formula, space group, theory, remark, result
Mg30CoAlO32, P4/mmm, r²SCAN+U, the magnetic order is undecided, total magnetic moment per atom 0.0 Bohr magnetons per atom
Sr2AuHg, "Fm-3m, cubic", r²SCAN+rVV10, -, density ρ 8.32 g/cm³; decomposition energy ΔE_d (compound minus competing phases) 56 meV atom⁻¹; atomization energy per atom 2.74 eV/atom; electronic density of states at the Fermi level N(E_F) 0.78 per eV per atom